Simulation summary

Formula  Space group  Case  Method  Remark  Lowest principal value of the saddle's elastic dipole less the ground state's orientation average (positive if it expands the crystal) [eV]  Middle principal value of the saddle's elastic dipole less the ground state's orientation average (positive if it expands the crystal) [eV]  Highest principal value of the saddle's elastic dipole less the ground state's orientation average (positive if it expands the crystal) [eV]
diamond cubic Si  Fd-3m, cubic  migration of the oxygen interstitial, path: the lowest for long-range travel, charge 0  DFT-HSE06  the same calculation in r2SCAN missed its lab check  -9.3  -3.7  -0.8
cubic GaAs  -  migration of the phosphorus interstitial, path: the lowest for long-range travel, charge +1  DFT-r2SCAN  a rival form or path lies close; this method missed its lab check  -6.3  0.4  5.3
beta-Si3N4  P63/m  Ca migration by the interstitial mechanism, path: the lowest for long-range travel along one line, charge +2  DFT-PBEsol  not checked against measurements  -0.2  1.2  1.2
sphalerite (ZnS)  -  migration of the oxygen interstitial, path: the lowest for long-range travel, charge 0  DFT-HSE06  not checked against measurements  -1.5  -0.7  1.9
m-HfO2  -  migration of the argon interstitial, path: the lowest for long-range travel within one plane, charge 0  DFT-HSE06  not checked against measurements  -1.8  14.7  27.5
wurtzite AlN  -  migration of the tantalum interstitial, path: the lowest for long-range travel within one plane, charge +2  DFT-HSE06  the supercell may bias an open shell's anisotropy; not checked against measurements  -7.7  -1.3  7.6
rutile GeO2  -  vacancy-mediated fluorine diffusion on the oxygen sublattice, path: the lowest for long-range travel, charge +1  DD-r²SCAN  a rival form or path lies close; not checked against measurements  13.0  14.2  37.4
face-centered cubic Rh  -  vacancy-mediated rhenium diffusion on the rhodium sublattice, path: the lowest for long-range travel  RPBE  a rival form or path lies close; the same calculation in PBEsol missed its lab check  -1.2  3.0  12.0
beta-Ga2O3  C2/m, monoclinic  migration of the magnesium interstitial, path: the lowest for long-range travel along one line, charge +2  DFT-HSE06  a rival form or path lies close; not checked against measurements  -6.3  -2.8  0.0
cubic In2O3  -  migration of the bromine interstitial, path: the lowest for long-range travel, charge +1  DFT-PBEsol  a rival form or path lies close; not checked against measurements  -4.8  -1.1  7.3
anatase TiO2  -  migration of the magnesium interstitial, path: the lowest for long-range travel, charge +2  DFT-r2SCAN  not checked against measurements  -8.2  3.9  7.2
alpha-Ti  -  migration of the oxygen interstitial, path: the lowest for long-range travel  DFT-r2SCAN  the same calculation in PBEsol missed its lab check  2.1  4.2  5.2
CuAu-I ordered In0.5Ga0.5As  -  migration of the chlorine interstitial, an ordered alloy, path: the lowest for long-range travel within one plane, charge +1  DFT-PBEsol  a rival form or path lies close; not checked against measurements  -6.8  -2.4  8.6
zinc telluride (ZnTe)  F-43m, cubic  migration of the hydrogen interstitial, path: the lowest for long-range travel, charge -1  DFT-HSE06  a rival form or path lies close; not checked against measurements  -5.6  -5.5  8.7
fcc Ir  Fm-3m, cubic  vacancy-mediated magnesium diffusion on the iridium sublattice, path: the lowest for long-range travel  DFT-PBEsol  this method missed its lab check  -2.8  5.4  20.5
diamond-cubic Ge  -  migration of the titanium interstitial, path: the lowest for long-range travel, charge +1  DFT-PBEsol  the same calculation in r2SCAN missed its lab check  5.6  5.6  7.7